Simulation summary

[rev-vdW-DF2] hydroxylated α-cristobalite SiO2(101) (single silanols, 4.9 OH/nm²), band of the O-H stretch of hydrogen-bonded OH bonded to Hf and Si (one mode per cell) at the reacting site before the step O-HfCl3* + tBuOH → O-HfCl2(OtBu)* + HCl (earlier: HfCl4 binds at O-H and loses Cl as HCl), supercell cross-section 1.6 nm² (remark: such values missed their lab check in r2SCAN+rVV10): harmonic frequency ω = 3392 cm-1
[r2SCAN+rVV10] otherwise hydrogen-terminated Si(110) surface, band of the bend of SiH bonded to three Si (mixed with the bend of SiH bonded to Ge and two Si; one mode per cell) beside the reacting site before the step SiH2Cl2(g) → SiHCl2* + H* (at two bonded surface atoms (bare Ge and bare Ge)), supercell cross-section 1.3 nm²: harmonic frequency ω = 638 cm-1
[PBEsol at r2SCAN's lattice] rutile O2Sn in P4_2/mnm, Nb-for-Sn substitution complexed with a N-for-O substitution, charge 0, Cs symmetry, local vibrational mode: the only one, mainly a stretch of Nb-N (remark: its lab check passed, but had no case like this): harmonic frequency ω = 871 cm-1
[r2SCAN+rVV10] AlN(10-10), with one NH2 on each top Al and one H on each top N, band of the symmetric N-H stretch of NH2 bonded to Al and Hf (one mode per cell) at the reacting site before the step N-H* + N-Hf(NH2)3* → (N)2Hf(NH2)2* + NH3 (earlier: HfCl4 binds at N-H and loses Cl as HCl, then NH3 replaces the grafted group's Cl with NH2, releasing HCl (three times)), 0.9 nm² cell: harmonic frequency ω = 3423 cm-1, Morse-estimated fundamental ν_01 = 3264 cm-1, harmonic freq. (deuterated, H → D) = 2477 cm-1
[r²SCAN] GaN, interstitial N complexed with an Al-for-Ga substitution, charge +3, C3v symmetry, local vibrational mode: the 3rd highest of 6, mostly of atoms other than the defect's N and Al (remark: less sure, as it changed much in a smaller cell; may lie within the host's longitudinal optical band): harmonic frequency ω = 754 cm-1
[rev-vdW-DF2] (2×1)-reconstructed Ge(100) surface with each dimer atom capped by a single H, band of the Ge-Si stretch of Si bonded to three C and Ge (one mode per cell) at the reacting site after the step Ge-H* + SiMe3(NMe2) → Ge-SiMe3* + HNMe2, supercell cross-section 1.3 nm² (remark: the product may have lower forms): harmonic frequency ω = 327 cm-1
[r2SCAN+rVV10] bare monoclinic HfO2(-111), band of the antisymmetric C-H stretch of CH3 bonded to N (the 3rd highest in wavenumber of 3 such; 2 modes per cell) at the reacting site after the step SiMe2(NMe2)2 → SiMe2(NMe2)* + NMe2*, 1.3 nm² cell (remark: such values missed their lab check in r2SCAN+rVV10; the product may have lower forms): harmonic vibrational frequency (intensity-weighted average) = 2922 cm-1, Morse-estimated fundamental ν_01 = 2783 cm-1, harmonic freq. (deuterated, H → D) = 2162 cm-1
[rev-vdW-DF2] β-Si3N4(0001) surface terminated with 6.0 NH2 and 6.0 NH per nm², band of the rock of NH2 bonded to Si (the lower in wavenumber of 2 such; one mode per cell) at the reacting site after the step N-H* + HfI4 → N-HfI3* + HI, supercell cross-section 1.5 nm² (remark: such values missed their lab check in r2SCAN+rVV10; the product may have lower forms): harmonic frequency ω = 802 cm-1
[r2SCAN+rVV10] amorphous InGaZnO4 with a surface OH density of 6.9 nm⁻², loss peak (mostly the O-H stretch of OH bonded to Ga) in the infrared difference spectrum (after less before, reacting groups only, field normal to the surface, 20 cm-1 line width) of the step O-ZrCl3* + H2O → O-ZrCl2(OH)* + HCl (earlier: ZrCl4 binds at O-H and loses Cl as HCl), supercell cross-section 1.2 nm² (remark: such values missed their lab check in r2SCAN+rVV10; one small patch, and a learned potential made the glass; other bonds also changed, which the equation doesn't show; the product may have lower forms): harmonic frequency ω = 3795 cm-1
[RPBE at r2SCAN's lattice] zinc-blende GaAs in F-43m, B on Ga's site next to O on As's site, charge -1, Cs symmetry, local vibrational mode: the highest of 4, mainly a stretch of O-B: harmonic vibrational frequency (64-site supercell, single k-point) = 1210 cm-1
[r²SCAN] bixbyite In2O3 in Ia-3, Mg on In's site next to Si on In's site, charge 0, C1 symmetry, local vibrational mode: the 5th highest of 6 found about its light atoms, mostly of atoms other than the defect's Si and Mg, in a phonon gap (remark: its lab check passed, but had no case like this; the structure may be metastable in r2SCAN; further local modes may be missing; may lie within the host's longitudinal optical band): harmonic frequency ω = 274 cm-1, ω_harm (²⁶Mg substituted for ²⁴Mg at the defect Mg) = 274 cm-1, harmonic LVM frequency (one oxygen close to the defect as ¹⁸O instead of ¹⁶O) = 268 cm-1
[r²SCAN] HfSiO4 in I41/amd, vacancy of O next to interstitial H, charge -2, C1 symmetry, local vibrational mode: the only one: harmonic frequency ω = 1723 cm-1, harmonic vibrational frequency (96-site supercell, single k-point) = 1737 cm-1, harmonic LVM frequency ω after D-for-H substitution at the defect = 1227 cm-1